the BaAuGa2Ge(103) surface [I4mm] was studied in RPBE, where its energy of hydrogen adsorption with the revised Perdew–Burke–Ernzerhof (RPBE) functional equals -0.19 eV, its OH adsorption energy using the revised PBE functional of Hammer, Hansen and Nørskov equals -0.88 eV and its DFT-RPBE adsorption energy of atomic hydrogen minus that of OH equals 0.70 eV. Within r²SCAN+rVV10, HoAuS2 [P3m1] is found to have a ΔEf of -1.37 eV/atom.